Simulation summary

A C atom (in C2H6N; bonded to 3 H and N; one of 2 alike) of the adsorbed product of the step Sn(NMe2)4 → Sn(NMe2)3* + NMe2* on p(2×2) asymmetric-dimer reconstruction of clean Ge(100) (θ = 0.78 nm⁻²) was studied in r²SCAN+rVV10 (remark: the product may have lower forms), where its minimum bond distance r_min(C–H) equals 1.09 Å, its max. C-H bond distance equals 1.10 Å, its C–N bond length equals 1.45 Å and its height along the surface normal, measured from the adsorbate-free slab's topmost heavy atom equals 1.4 Å. A C atom (bonded to 3 H and N; one of 4 alike) of intact adsorbed Zr(NEtMe)4 on bare monoclinic ZrO2(-111) (coverage 0.75 per nm²) was studied in r²SCAN+rVV10, where its minimum bond distance r_min(C–H) equals 1.09 Å, its max. C-H bond distance equals 1.11 Å, its C–N bond length equals 1.44 Å and its height along the surface normal, measured from the adsorbate-free slab's topmost heavy atom equals 2.1 Å.